Computed values

DFT-r2SCAN predicts that V_Lu-V_Si divacancy in LuSi in Cmcm (remark: this method missed its lab check on diffusion in compounds) has an effective formation energy at 300 °C and exact stoichiometry of 3.46 eV.
DFT-PBEsol gives aluminum-on-scandium-site plus scandium monovacancy pair in ScAl3 in Pm-3m (remark: the same calculation in r2SCAN missed its lab check on diffusion in compounds) an effective formation energy at 300 °C and exact stoichiometry of 2.99 eV.
RPBE gives the Zr vacancy on Al-terminated D023 Al3Zr(101) (unreconstructed surface, lowest-energy termination) (remark: not checked against measurements) an E_f,eff (300 °C, stoichiometric bulk reference) of 0.58 eV.
RPBE predicts that a vacant Ti site at the Si-terminated (111) surface of C54-phase TiSi2 (ideal cut, with a the shortest axis and c the longest) (remark: not checked against measurements; another, rearranged cut of this plane is lower) has an E_f,eff (300 °C, stoichiometric bulk reference) of 0.95 eV.